First-principles data

Q: What does B2GP-PLYP-D3(BJ)//ωB97X-D3(BJ) give for the gas-phase dissociative electron attachment e⁻ + Ru(PMe3) → Ru⁻ + PMe3 (remark: not checked against measurements; spin-contaminated; an atom's spin-orbit lowering may be too small)?
A: The thermochemical onset at 0 K is 0.75 eV.

Q: What does r2SCAN-D4//ωB97X-D3(BJ) give for the gas-phase dissociative ionization e⁻ + HfCl3(NMe2) → HfCl3⁺ + NMe2 + 2 e⁻ (remark: not checked against measurements)?
A: The thermochemical onset at 0 K is 11.80 eV.